1. AuCuSi [F-43m], (110) surface, 8.1 Å film: r²SCAN (remark: doubtful) vacuum work function 4.69 eV
2. BeSe, As substituting for Se in a sheet, 3.12% As: PBEsol (remark: doubtful) vacuum work function 5.40 eV
3. Sc6Ge2PTe3 [C2/m], (010) surface, 17.7 Å film: LDA vacuum work function 4.20 eV
4. PtNi₃ [R3̄m, rhombohedral], (112̄0) facet, 7.8 Å film: PBEsol vacuum work function 4.89 eV
5. ZrS, (100) thin film, about 9 Å thick, with Te for the outermost S: TM vacuum work function 3.91 eV
6. V6Mo2Mn [C2/m], (001) surface, 12.6 Å film: MS1 vacuum work function 3.54 eV
7. PtPd₃P [C2/m, monoclinic], (110) facet, 10.6 Å film: r2SCAN+SOC vacuum work function 4.70 eV
8. SrMnSb2 [P4/nmm], (101) surface, 4.1 Å film: PBEsol (remark: not the ground state) vacuum work function 3.99 eV
9. Mg₃RhAg₂ [P3̄m1, trigonal], (101̄0) facet, 11.8 Å film: HISS vacuum work function 3.68 eV
10. MgScGa [P6₃/mmc, hexagonal], (101̄0) facet, 8.2 Å film: r²SCAN vacuum work function 3.84 eV
11. Hf₆PdGa₂ [P6̄2m, hexagonal], (101̄0) facet, 13.5 Å film: r2SCAN+SOC vacuum work function 4.11 eV
12. SrPtIn [Pnma, orthorhombic], (010) facet, 6.8 Å film: r²SCAN vacuum work function 3.09 eV
13. ZrB₂, (101̄1) thin film, about 13 Å thick, with Ti for the outermost Zr: PBEsol vacuum work function 4.74 eV
14. NbCuTe₂ [P2₁/m, monoclinic], (001) facet, 13.8 Å film: HSE06 vacuum work function 4.29 eV
15. ReO₃ [P6/mmm, hexagonal], (101̄0) facet, 6.2 Å film: PBEsol vacuum work function 6.36 eV; vs experiment: ReO3 (Pm-3m): work function = 6.75 eV (polycrystalline thin film)
16. BaMgAg [Pnma, orthorhombic], (001) facet, 4.5 Å film: HSE12s vacuum work function 2.19 eV
17. LiGaSi [F-43m], (110) surface, 22.6 Å film: TM (remark: doubtful) vacuum work function 4.05 eV
18. Hf4MoPd [P4/mmm], (110) surface, 7.0 Å film: PBEsol vacuum work function 4.26 eV
19. Ru₂CoNi [R3̄m, rhombohedral], (112̄0) facet, 5.2 Å film: r²SCAN (remark: doubtful) vacuum work function 4.41 eV
20. Sr₃Cu₂In₄ [C2/m, monoclinic], (110) facet, 17.2 Å film: HSE06 (remark: doubtful: the cells may differ in a second way, such as a distortion that only some of them made, so their differences needn't come from the stated change) vacuum work function 3.18 eV
21. W₂Fe₃Si [P6₃/mmc, hexagonal], (101̄0) facet, 8.1 Å film: HSE06 (remark: doubtful) vacuum work function 4.57 eV
22. TiWCu [P4/nmm], (100) surface, 7.8 Å film: LDA vacuum work function 4.15 eV
23. Cu2In2Sb [C2/m], (100) surface, 12.8 Å film: BEEF-vdW vacuum work function 4.27 eV
24. ZrGe₃, (001) thin film, about 10 Å thick, with Y for the outermost Zr: HSE06 (remark: doubtful: this k-mesh is coarse for a metal) vacuum work function 4.00 eV